Computed values

formula; system; functional; remark; result
gas-phase ligand exchange MoO2(acac)2 + BH3 → MoH(O)2(acac) + BH2OC(CH3)(CHC(CH3)(O)); acac: acetylacetonate; r2SCAN-D4//ωB97X-D3(BJ); not checked against measurements; reaction enthalpy at 298 K -50.9 kJ/mol
the gas-phase reaction Si(CH3)2(N(CH3)2)2 + Si(NH2)(OSiH3)3 → Si(CH3)2(NH2)(N(CH3)2) + Si(OSiH3)3(N(CH3)2); "second reactant: a molecular model of an amino group on oxide; surface modeled: silicon oxynitride"; PBE0-D3(BJ)//ωB97X-D3(BJ); not checked against measurements; reaction enthalpy at 298 K -0.3 kJ/mol
gas-phase protolysis TaH3Cp2 + CH3SH → TaH3(CH3S)Cp + CpH; -; ωB97M-V//ωB97X-D3(BJ); this method missed its lab check on transition metals' reaction enthalpies; "reaction enthalpy at 298 K 111.5 kJ/mol; Gibbs energy of reaction at 100 °C and 1 bar 104.8 kJ/mol; Gibbs energy of reaction at 200 °C and 1 bar 103.0 kJ/mol; Gibbs energy of reaction at 300 °C and 1 bar 101.2 kJ/mol; Gibbs energy of reaction at 400 °C and 1 bar 99.5 kJ/mol"
gas-phase protolysis Ni(tmeda)Cl2 + HN(CH3)2 → Ni(N(CH3)2)(tmeda)Cl + HCl; tmeda: tetramethylethylenediamine; ωB97M-V//ωB97X-D3(BJ); this method missed its lab check on transition metals' reaction enthalpies; "reaction enthalpy at 298 K 149.3 kJ/mol; Gibbs energy of reaction at 100 °C and 1 bar 158.1 kJ/mol; Gibbs energy of reaction at 200 °C and 1 bar 160.6 kJ/mol; Gibbs energy of reaction at 300 °C and 1 bar 163.0 kJ/mol; Gibbs energy of reaction at 400 °C and 1 bar 165.4 kJ/mol"
gas-phase proton-transfer reaction Al(NH2)F2 + NH3 → Al(NH2)2F + HF; -; ωB97M-V//ωB97X-D3(BJ); -; "reaction enthalpy at 298 K 90.3 kJ/mol; Gibbs energy of reaction at 100 °C and 1 bar 91.3 kJ/mol; Gibbs energy of reaction at 200 °C and 1 bar 91.2 kJ/mol; Gibbs energy of reaction at 300 °C and 1 bar 90.8 kJ/mol; Gibbs energy of reaction at 400 °C and 1 bar 90.2 kJ/mol"
gas-phase reaction of IrH(CO)3 with SiH2Cl2 giving the oxidative-addition product IrH(SiH2Cl)Cl(CO)3; -; PW6B95-D3(BJ)//ωB97X-D3(BJ); the same calculation in ωB97M-V missed its lab check on transition metals' reaction enthalpies; reaction enthalpy at 298 K -29.1 kJ/mol
gas-phase proton-transfer reaction TaBr3F2 + HF → TaBr2F3 + HBr; -; CCSD(T)//ωB97X-D3(BJ); the same calculation in ωB97M-V missed its lab check on transition metals' reaction enthalpies; reaction enthalpy at 298 K -26.1 kJ/mol
the gas-phase abstraction RuCl2(CO)3 + CH3 → RuCl(CO)3 + CH3Cl; -; r2SCAN-D4//ωB97X-D3(BJ); the same calculation in ωB97M-V missed its lab check on transition metals' reaction enthalpies; reaction enthalpy at 298 K -21.6 kJ/mol
abstraction Sn(CH3)4(g) + O(g) → Sn(CH2)(CH3)3(g) + OH(g); -; ωB97M-V//ωB97X-D3(BJ); -; "reaction enthalpy at 298 K 0.0 kJ/mol; Gibbs energy of reaction at 100 °C and 1 bar -21.2 kJ/mol; Gibbs energy of reaction at 200 °C and 1 bar -26.9 kJ/mol; Gibbs energy of reaction at 300 °C and 1 bar -32.8 kJ/mol; Gibbs energy of reaction at 400 °C and 1 bar -38.6 kJ/mol"
gas-phase oxygen transfer Ir(C2H4)(acac) + N2O → IrO(C2H4)(acac) + N2; acac: acetylacetonate; r2SCAN-D4//ωB97X-D3(BJ); "the same calculation in ωB97M-V missed its lab check on transition metals' reaction enthalpies; strong spin-orbit coupling is left out"; reaction enthalpy at 298 K -270.2 kJ/mol
the gas-phase protolysis SiH2ClOCH3 + CH3OH → SiH2(OCH3)2 + HCl; -; PBE0-D3(BJ)//ωB97X-D3(BJ); -; reaction enthalpy at 298 K -2.2 kJ/mol
the gas-phase ligand exchange NbCl5 + GeH4 → NbHCl4 + GeH3Cl; -; PW6B95-D3(BJ)//ωB97X-D3(BJ); not checked against measurements; reaction enthalpy at 298 K 38.7 kJ/mol